crystal	symmetry	method	volume [Å³/atom]
TaW2Mo	Immm	r²SCAN	16.3